Computed values

monoclinic HfO₂, W_Hf-S_O associate, charge +2, on the O site with 3 Hf at 2.04 to 2.14 Å
functional: DFT-r2SCAN
remark: such values missed their lab check
initial-state ΔE_B(O 1s), defective minus perfect crystal, for a single atom 2.1 Å from the defect centre (lower signed value of 2 site types there): 0.64 eV
O 1s BE shift vs. defect-free bulk in the initial-state approximation (single atom 2.1 Å from the defect centre, higher-valued of 2 environments at this distance): 0.99 eV
initial-state ΔE_B(O 1s), defective minus perfect crystal, for a single atom 2.2 Å from the defect centre (lower signed value of 2 site types there): 0.90 eV
O 1s BE shift vs. defect-free bulk in the initial-state approximation (single atom 2.2 Å from the defect centre, higher-valued of 2 environments at this distance): 1.74 eV
O 1s E_B(defective) − E_B(pristine) in the initial-state picture for an atom 2.8 Å from the defect centre: 1.36 eV
O 1s E_B(defective) − E_B(pristine) in the initial-state picture for an atom 3.0 Å from the defect centre: 1.23 eV

alpha-Al₂O₃, Cuᵢ-N_O associate, charge 0
functional: DFT-r2SCAN
remark: such values missed their lab check
O 1s E_B(defective) − E_B(pristine) in the initial-state picture for an atom 3.1 Å from the defect centre: 0.39 eV
O 1s E_B(defective) − E_B(pristine) in the initial-state picture for an atom 3.3 Å from the defect centre: -0.24 eV
O 1s E_B(defective) − E_B(pristine) in the initial-state picture for an atom 4.4 Å from the defect centre: 0.21 eV

HfZrO₄ (Pc, #7), N_O-La_Zr associate, polar orthorhombic phase, Hf and Zr in alternate (001) planes, charge +2, on the O site with 2 Hf at 2.04 to 2.13 Å and 1 Zr at 2.17 Å
functional: DFT-r2SCAN
remark: such values missed their lab check
O 1s E_B(defective) − E_B(pristine) in the initial-state picture for an atom 2.2 Å from the defect centre: 2.65 eV
O 1s E_B(defective) − E_B(pristine) in the initial-state picture for an atom 2.4 Å from the defect centre: 0.38 eV
O 1s E_B(defective) − E_B(pristine) in the initial-state picture for an atom 2.5 Å from the defect centre: 0.60 eV
O 1s E_B(defective) − E_B(pristine) in the initial-state picture for an atom 2.7 Å from the defect centre: 0.02 eV
initial-state ΔE_B(O 1s), defective minus perfect crystal, for a single atom 2.8 Å from the defect centre (lower signed value of 2 site types there): 0.00 eV
O 1s BE shift vs. defect-free bulk in the initial-state approximation (single atom 2.8 Å from the defect centre, higher-valued of 2 environments at this distance): 2.57 eV

hexagonal La2O3 (P-3m1), Hf on La's site next to Sr on La's site, charge 0, on the O site with 4 La at 2.37 to 2.45 Å
functional: DFT-r2SCAN
remark: such values missed their lab check
O 1s E_B(defective) − E_B(pristine) in the initial-state picture for an atom 1.3 Å from the defect centre: 0.01 eV
O 1s E_B(defective) − E_B(pristine) in the initial-state picture for an atom 2.2 Å from the defect centre: 0.18 eV
O 1s E_B(defective) − E_B(pristine) in the initial-state picture for an atom 2.3 Å from the defect centre: -0.28 eV
O 1s E_B(defective) − E_B(pristine) in the initial-state picture for an atom 2.8 Å from the defect centre: 0.17 eV
initial-state ΔE_B(O 1s), defective minus perfect crystal, for a single atom 3.1 Å from the defect centre (lower signed value of 2 site types there): -0.18 eV
O 1s BE shift vs. defect-free bulk in the initial-state approximation (single atom 3.1 Å from the defect centre, higher-valued of 2 environments at this distance): 0.22 eV

monoclinic ZrO₂ (P2₁/c, #14), Ca_Zr-Al_Zr associate, charge -3
functional: DFT-r2SCAN
remark: such values missed their lab check
O 1s E_B(defective) − E_B(pristine) in the initial-state picture for an atom 4.3 Å from the defect centre: -0.86 eV